First-principles data

## gas-phase dissociative attachment (e + BCl$_{3}$(NH$_{3}$) → NH$_{3}$ + BCl$_{3}$⁻)
ωB97M-V//ωB97X-D3(BJ) results
remark: not checked against measurements
thermochemical threshold energy at 0 K: 0.58 eV